Calculated properties

Within PET-OMAD-S (machine-learned potential), Co2NiSi6 (space group No. 139) (-1% strain applied along the [110] axis) is found to have an atomic volume of 12.6 A^3/atom.
iridium (Ir) (biaxially strained by -0.75% in the (111) plane) was studied in DFT-LDA, where its density of states N(E) averaged over approximately EF ± 0.2 eV equals 0.868 states/eV per atom, its Fermi velocity averaged over the Fermi surface equals 8.258 10⁵ m/s, its energy relative to the unstrained structure equals 4.452 meV per atom and its mean in-plane stress σ∥ (positive = tensile) equals -6.850 GPa.
Within DFT (PBE), BST50 (BaSrTi2O6) (space group No. 123) (keeping the BaSrHf2O6 lattice) (remark: doubtful) is found to have a directional harmonic mean hole mass ⟨1/mh*⟩⁻¹ of 1.264 m0.
Fe9Co7 (space group No. 221) (-0.8% strain applied along the [110] axis) was studied in MACE-MPA-0 (machine-learned potential), where its atomic volume equals 11.6 A^3/atom.
NaZn4Bi2 (space group No. 166) was studied in DFT (PBEsol), where its density of states N(E) averaged over approximately EF ± 0.2 eV equals 0.285 states/eV per atom.
GeNb3C3Sn (space group No. 156) was studied in optB86b-vdW, where its atomic volume equals 17.1 A^3/atom.
PbCaSn2O6 (space group No. 123) was studied in DFT (PBEsol), where its atomic volume equals 13.3 A^3/atom.
Within PBE+D3(BJ), GaAlP2N4 (space group No. 25) is found to have an E_f of 0.02 eV/atom.
LaCeRu2Sn2 (space group No. 187) was studied in PET-OMat-S (machine-learned potential), where its atomic volume equals 23.1 A^3/atom.
Mg5Co9Sb7 (space group P-6) was studied in DFT (PBEsol), where its density of states N(E) averaged over approximately EF ± 0.4 eV equals 0.816 states/eV per atom.
rock-salt HfN (space group Fm-3m) (on the lattice of ScN) was studied in DFT (PBEsol) (remark: without LO-TO splitting), where its top zone-centre optical mode equals 524 cm-1.
RbLaAsCl (space group No. 160) (biaxially strained by +1% in the (0001) plane) was studied in DFT-LDA, where its calculated minimum direct band gap equals 1.666 eV.
Ti2NbTaSi4 (space group No. 47) (biaxially strained by -1.6% in the (010) plane) was studied in rSCAN (remark: doubtful: the k-mesh, or the interpolation on it, may be too coarse), where its density of states N(E) averaged over approximately EF ± 0.2 eV equals 0.456 states/eV per atom.
SrTlCr2F11 (space group No. 87) was studied in PBE+U, where its largest on-site spin moment equals 2.930 μB.
Within RPBE+D3, a sheet of LiBiCl4 is found to have a directional harmonic mean hole mass ⟨1/mh*⟩⁻¹ of 1.190 m0.
Within AM05, SnSi2O6 (space group No. 5) (at 4 gigapascals) is found to have an atomic volume of 12.6 A^3/atom.